Simulation summary

Nb-substituted α-Ga₂O₃ (R-3c) ([Nb] = 1.3×10²¹ cm⁻³, 3.12% of Ga sites), neutral dopants on a regular lattice, r2SCAN cell of the dopant-free crystal, SOC off
functional: r²SCAN
remark: not checked against measurements; dopant states pin the Fermi level, so the carrier count is an estimate
mean energy of the lowest minority-spin Nb d level in the conduction band (above the valence band edge): 5.57 eV
bottom of the lowest minority-spin Nb d level in the conduction band (above the valence band edge): 5.44 eV
top of the lowest minority-spin Nb d level in the conduction band (above the valence band edge): 5.71 eV
filling of the lowest minority-spin Nb d level in the conduction band: 0.0 %
share on Nb of the lowest minority-spin Nb d level in the conduction band: 67 %